Task: estimate the dielectric-dependent PBE0 result for the gallium nitride–amorphous Ga0.8Hf0.2O1.6 interface (remark: a learned potential made the glass).
Answer: calculated insulator band gap 5.076 eV

Q: What does HSE06 + SOC give for the Ga0.9375Al0.0625As/aluminum arsenide interface (substrate: AlAs0.875Sb0.125(001))?
A: The conduction band step from Ga0.9375Al0.0625As to AlAs is 0.149 eV, the valence band step from AlAs to Ga0.9375Al0.0625As is 0.561 eV, the calculated Eg(Al0.0625Ga0.9375As) is 1.188 eV and the calculated Eg(AlAs) is 1.898 eV.

Q: What does r2SCAN+rVV10 with HSE06 band edges give for SrTiN2(001)/tantalum borate (110)?
A: The valence band step from TaBO4 to SrTiN2 is 4.28 eV and the conduction band step from TaBO4 to SrTiN2 is 0.91 eV.

Task: estimate the r2SCAN+rVV10 result for FeCo(110)/zirconium trialuminide (101).
Answer: interface separation energy 3.44 J m⁻², smallest cross-interface atomic separation 2.32 Å and work function of FeCo minus that of ZrAl3 0.25 eV

Task: estimate the r2SCAN+rVV10 result for cubic germanium telluride (110)/silica(100) (P4_12_12).
Answer: smallest cross-interface atomic separation 1.81 Å

Q: What does r2SCAN+rVV10 with HSE06 band edges give for rubidium tetrafluoroaluminate (001)/magnesium telluride (10-10)?
A: The valence band step from MgTe to RbAlF4 is -1.09 eV and the conduction band step from MgTe to RbAlF4 is 5.46 eV.

Q: What does r2SCAN+rVV10 give for BaNbO3(111)/hexagonal lanthanum(0001)?
A: The interface separation energy is 2.34 J m⁻², the smallest cross-interface atomic separation is 2.56 Å and the work function of BaNbO3 minus that of La is 0.77 eV.

Task: estimate the r²SCAN result for a crystalline MoZrN2 gate on amorphous zirconia, with 7 O/nm² at the interface (remark: a learned potential made the glass).
Answer: electrode work function (WF) after interface cleavage 5.346 eV

Q: What does r²SCAN give for the gallium nitride–amorphous Zr0.9Al0.1O1.95 interface (remark: a learned potential made the glass)?
A: The volumetric mass density of the gate dielectric is 5.057 g/cm³ and the gate dielectric optical permittivity ε_opt is 4.309.

Task: estimate the r²SCAN result for In in place of Ge or Si at the interface of Ti5Si3(0001) on Si0.5Ge0.5(111) (0.63×10¹⁴ per cm²) (remark: another sort of site lies lower; an idealized interface; this method failed its lab check).
Answer: Schottky barrier height change for electrons relative to the clean interface 0.02 eV

Task: estimate the r2SCAN with HSE06's opening result for amorphous SiO2/largely crystalline HfO2 with a layer of Tm oxide at 10.9×10¹⁴ cations/cm² (remark: a learned potential made the glass; this method failed its lab check; 4f levels left out).
Answer: calculated band gap of the slab 4.878 eV

Task: estimate the r2SCAN+rVV10 result for the interface between magnesium(0001) and Ti-terminated Ti2SC(0001).
Answer: work of interfacial separation per unit area 2.58 J m⁻², work of adhesion (capped at twice the metal surface energy) 1.33 J m⁻², equilibrium wetting angle θeq 0 ° and vertical distance across the interface 2.61 Å

Task: estimate the r2SCAN+rVV10 result for monolayer ZrSe2 on TaC(100).
Answer: Wad (unrelaxed) 1.056 J m⁻², out-of-plane spacing between the 2D layer and the electrode 2.80 Å, work function Φ of the contact 3.713 eV and sheet-induced vacuum level shift 1.290 eV

Q: What does r2SCAN with HSE06 band edges give for the tantalum nitride/zinc selenide (001) metal-semiconductor junction (remark: this method failed a lab check: a barrier's change between two contacts on one III–V crystal; this method failed a lab check: a barrier's change between two nitrides or other such compounds on Si or Ge)?
A: The n-SBH is 1.29 eV and the p-SBH is 1.00 eV.

Q: What does r2SCAN+rVV10 give for titanium nitride (100)/Ba4As2O(001)?
A: The smallest cross-interface atomic separation is 2.61 Å and the interfacial dipole energy is 0.83 eV.

Task: estimate the r2SCAN+rVV10 result for Pm-3m YZn(100) on P63/mmc Ta4AlC3(0001).
Answer: interface separation energy 3.71 J m⁻², smallest cross-interface atomic separation 2.53 Å and work function of YZn minus that of Ta4AlC3 -0.60 eV

Q: What does r2SCAN+rVV10 with HSE06 band edges give for Ba(110) on YOF(0001) (rhombohedral oxyfluoride structure)?
A: The n-SBH is 0.91 eV.

Q: What does HSE06 + SOC give for the Al0.25In0.75P/ZnTe0.5625S0.4375 interface (substrate: InP(110)) (remark: this method failed a lab check: barrier for electrons)?
A: The conduction band step from Al0.25In0.75P to ZnTe0.5625S0.4375 is 0.253 eV.

Q: What does r²SCAN give for As-terminated ErAs(001)/GaAs(001) contact with C dopant on the interfacial As site (1.56×10¹⁴ atoms/cm²) (remark: the Fermi level reaches a band edge; an idealized interface; this method failed its lab check on Si and Ge)?
A: The electron Schottky barrier height is 0.97 eV and the p-type Schottky barrier height is -0.01 eV.

Q: What does r2SCAN+rVV10 with HSE06 band edges give for Cr(110) on CaZrO3(001) (orthorhombic perovskite structure)?
A: The n-SBH is 0.90 eV.

Task: estimate the r2SCAN+rVV10 with HSE06 band edges result for a bilayer with HfSSe on top of PtTeS (remark: this method failed a lab check: barrier for holes).
Answer: valence band step from HfSSe to PtTeS -0.246 eV

Q: What does r2SCAN+rVV10 give for dinickel silicide (100)/NaInS2(10-11)?
A: The smallest cross-interface atomic separation is 2.20 Å and the interfacial dipole energy is 1.03 eV.

Task: estimate the r2SCAN+rVV10 result for platinum diselenide (0001)/MgB9N(0001).
Answer: smallest cross-interface atomic separation 2.06 Å and interfacial dipole energy 0.71 eV

Q: What does r2SCAN+rVV10 with HSE06 band edges give for W(110) on Nb2O5(100) (B-type pentoxide structure)?
A: The n-SBH is 0.91 eV.